At the GGA-PBEsol level, trigonal Co-Au-Ga compound CoAu2Ga2 in P3m1 shows a total magnetic moment per atom of 0.15 μB per atom.

At the HSE level, a (100) slab of tetragonal scandium titanium nitride (Sc4TiN4) in I4/m (10.4 Å film) (remark: doubtful: it includes the strain energy of another functional's geometry) shows a surface energy of 1.92 J m⁻².

According to HSE, a (100) slab of tetragonal magnesium silver titanium sulfide (MgAg2TiS4) in I-4 (11.3 Å film) has a surface energy of 0.44 J m⁻².

At the HISS level, the monoclinic Pd-Au-Ag compound Pd2Au5Ag2(001) surface in C2/m (8.1 Å film) shows a computed electronic band gap of 0.00 eV.